With r2SCAN+U, we obtain for Cr2 Er1 O8 Sm1 (F222, no. 22) an electron density-of-states effective mass of 5.5 mₑ, a conduction-band effective DOS at room temperature of 3.3e+20 cm⁻³, an energy separation to the next conduction band of the same spin of 0.21 eV, an opposite-spin CB edge relative to the overall CB minimum of 0.65 eV, a hole effective mass of 5.7 mₑ and a valence band DOS mass of 5.8 mₑ. Calculations on Fe6 Ga1 V5 (Immm, no. 71) with r²SCAN yield a ΔH_f of -0.08 eV per atom. With r²SCAN, we obtain for B6 La1 W2 (Immm, no. 71) a plasma frequency ω_p of 4.58 eV, an rms Fermi velocity ⟨v_F²⟩^(1/2) of 5.68 ×10⁵ m/s, a product of electrical resistivity ρ and carrier mean free path λ of 14.1 ×10⁻¹⁶ Ω m², a lowest Drude plasma frequency of 4.40 eV, a highest plasma frequency ω_p in any direction of 4.82 eV and a resistivity scaling figure of merit ρλ for the best axis of 12.4 ×10⁻¹⁶ Ω m². Calculations on Au1 Cu2 Sn1 (Ama2, no. 40) with r²SCAN yield an interband ε_2 at 0.5 eV of 90, an interband ε_2 at 0.75 eV of 50, an interband ε_2 at 1 eV of 30, an interband ε_2 at 1.25 eV of 28, an interband ε_2 at 1.5 eV of 24 and an interband ε_2 at 2 eV of 19. Calculations on Co5 Mo1 Ti4 (P4/mmm, no. 123) with r²SCAN yield an EFG tensor eigenvalue V_zz for Mo of 0.20 ×10²¹ V/m², an asymmetry parameter η of the Mo EFG tensor of 0.00, a magnitude of the Mo quadrupole coupling constant of 0.108 MHz and a max. NQR freq. (Mo) of 0.032 MHz. Calculations on ZrNiP2 (P4/nmm) with r²SCAN yield an interband ε_2 at 3 eV of 17 and an interband ε_2 at 5 eV of 9.9. With r²SCAN, we obtain for Ag6 Al1 Mg2 (P42/mnm, no. 136) an EFG tensor eigenvalue V_zz for Mg of -0.10 ×10²¹ V/m², an asymmetry parameter η of the Mg EFG tensor of 0.28, a magnitude of the Mg quadrupole coupling constant of 0.488 MHz, a max. NQR freq. (Mg) of 0.144 MHz, an EFG tensor eigenvalue V_zz for Al of -1.04 ×10²¹ V/m² and an asymmetry parameter η of the Al EFG tensor of 0.29. With r²SCAN, we obtain for F6 Li1 Rb2 Rh1 (R-3m, no. 166) an electron density-of-states effective mass of 17 mₑ, a conduction-band effective DOS at room temperature of 1.7e+21 cm⁻³, a CB1–CB2 separation of 0.03 eV, a hole effective mass of 43 mₑ, a valence band DOS mass of 35 mₑ and a valence band effective density of states N_v at room temperature of 5.1e+21 cm⁻³.